CoRuAl2 (P4/mmm), +1.5% uniaxial strain along [001] by MACE-MPA-0 (machine-learned potential) (remark: without LO-TO splitting) → highest-frequency Γ mode without LO–TO splitting 340 1/cm
monoclinic ordered Cd₀.₇₅Zn₀.₂₅Se (P2₁) by Stillinger-Weber (force field) (remark: without LO-TO splitting) → highest-frequency Γ mode without LO–TO splitting 310 1/cm
tetragonal KLiSnN₂ (P4̄m2) by PET-OMat-S (machine-learned potential) (remark: without LO-TO splitting) → highest-frequency Γ mode without LO–TO splitting 524 1/cm
Cu2In2SSe3 (C2) by PET-OMAD-S (machine-learned potential) (remark: without LO-TO splitting) → highest-frequency Γ mode without LO–TO splitting 290 1/cm
orthorhombic Mn₂Cu₂GeSb (Pmm2) by PET-OMat-S (machine-learned potential) (remark: without LO-TO splitting) → highest-frequency Γ mode without LO–TO splitting 228 1/cm
trigonal ordered Ba₀.₅Sr₀.₅In₂Bi₂ (P3̄m1) by PET-OMat-S (machine-learned potential) (remark: without LO-TO splitting) → highest-frequency Γ mode without LO–TO splitting 156 1/cm
hexagonal Cd₂Bi (P6/mmm), in the unit cell of In₂Bi by PBE (remark: without LO-TO splitting) → highest-frequency Γ mode without LO–TO splitting 62 1/cm
hexagonal titanium(II) selenide (P6₃/mmc) by vdW-DF-C09 (remark: without LO-TO splitting) → highest-frequency Γ mode without LO–TO splitting 270 1/cm
tetragonal Ga₂AlC₂ (I4/mmm) by MACE-MPA-0 (machine-learned potential) (remark: doubtful: it relaxed to a cell whose proportions differ from the given one's by over 8%; without LO-TO splitting) → highest-frequency Γ mode without LO–TO splitting 778 1/cm
ordered Cd₀.₅Zn₀.₅Cl₂, sheet, biaxially strained in plane by +0.5% by PET-OMat-S (machine-learned potential) (remark: without LO-TO splitting) → highest-frequency Γ mode without LO–TO splitting 236 1/cm
HgZnTe2 (P-4m2), -4.5% uniaxial strain along [001], other dimensions held by PBE (remark: without LO-TO splitting) → highest-frequency Γ mode without LO–TO splitting 176 1/cm
NbSi5C3Ge3 (P3m1) by PET-OMat-S (machine-learned potential) (remark: without LO-TO splitting) → highest-frequency Γ mode without LO–TO splitting 843 1/cm